First-principles data

Ca5Ag4Ge [P4/mmm]
functional: r²SCAN
imaginary part of the interband dielectric function at 0.5 eV: 63
imaginary part of the interband dielectric function at 0.75 eV: 20
imaginary part of the interband dielectric function at 1 eV: 19
imaginary part of the interband dielectric function at 1.25 eV: 15
imaginary part of the interband dielectric function at 1.5 eV: 8.6
imaginary part of the interband dielectric function at 2 eV: 6.4

Ba2Pt5P [I4mm]
functional: r²SCAN
imaginary part of the interband dielectric function at 3 eV: 12
imaginary part of the interband dielectric function at 5 eV: 6.8

Mg5Zn4 [P63/mcm, no. 193]
functional: r²SCAN
imaginary part of the interband dielectric function at 3 eV: 5.1
imaginary part of the interband dielectric function at 5 eV: 1.1

Au5Ba [R32, no. 155]
functional: r²SCAN
imaginary part of the interband dielectric function at 0.5 eV: 12
imaginary part of the interband dielectric function at 0.75 eV: 38
imaginary part of the interband dielectric function at 1 eV: 41
imaginary part of the interband dielectric function at 1.25 eV: 43
imaginary part of the interband dielectric function at 1.5 eV: 23
imaginary part of the interband dielectric function at 2 eV: 10

GaLa2Pd3Si4 [P-4m2, no. 115]
functional: r²SCAN
imaginary part of the interband dielectric function at 3 eV: 13
imaginary part of the interband dielectric function at 5 eV: 8.2

FIn [P4/nmm, no. 129]
functional: r2SCAN+rVV10
imaginary part of the interband dielectric function at 0.5 eV: 0.00
imaginary part of the interband dielectric function at 0.75 eV: 0.00
imaginary part of the interband dielectric function at 1 eV: 0.00
imaginary part of the interband dielectric function at 1.25 eV: 0.00
imaginary part of the interband dielectric function at 1.5 eV: 0.15
imaginary part of the interband dielectric function at 2 eV: 6.3

Al4GaPd [I41/amd, no. 141]
functional: r²SCAN
imaginary part of the interband dielectric function at 0.5 eV: 42
imaginary part of the interband dielectric function at 0.75 eV: 26
imaginary part of the interband dielectric function at 1 eV: 14
imaginary part of the interband dielectric function at 1.25 eV: 12
imaginary part of the interband dielectric function at 1.5 eV: 12
imaginary part of the interband dielectric function at 2 eV: 19

Nb3PSe3 [P63/m]
functional: r²SCAN
imaginary part of the interband dielectric function at 0.5 eV: 33
imaginary part of the interband dielectric function at 0.75 eV: 19
imaginary part of the interband dielectric function at 1 eV: 19
imaginary part of the interband dielectric function at 1.25 eV: 22
imaginary part of the interband dielectric function at 1.5 eV: 23
imaginary part of the interband dielectric function at 2 eV: 11

Pt3RhTa4 [C2/m, no. 12]
functional: r²SCAN
imaginary part of the interband dielectric function at 3 eV: 15
imaginary part of the interband dielectric function at 5 eV: 11

Au3InY [Pmmn, no. 59]
functional: r²SCAN
imaginary part of the interband dielectric function at 0.5 eV: 92
imaginary part of the interband dielectric function at 0.75 eV: 85
imaginary part of the interband dielectric function at 1 eV: 55
imaginary part of the interband dielectric function at 1.25 eV: 32
imaginary part of the interband dielectric function at 1.5 eV: 21
imaginary part of the interband dielectric function at 2 eV: 13

In2PdY5 [Pbam, no. 55]
functional: r²SCAN
imaginary part of the interband dielectric function at 0.5 eV: 62
imaginary part of the interband dielectric function at 0.75 eV: 47
imaginary part of the interband dielectric function at 1 eV: 37
imaginary part of the interband dielectric function at 1.25 eV: 26
imaginary part of the interband dielectric function at 1.5 eV: 21
imaginary part of the interband dielectric function at 2 eV: 13

B2Ir5La2 [R-3m, no. 166]
functional: r²SCAN
imaginary part of the interband dielectric function at 0.5 eV: 73
imaginary part of the interband dielectric function at 0.75 eV: 54
imaginary part of the interband dielectric function at 1 eV: 39
imaginary part of the interband dielectric function at 1.25 eV: 36
imaginary part of the interband dielectric function at 1.5 eV: 26
imaginary part of the interband dielectric function at 2 eV: 23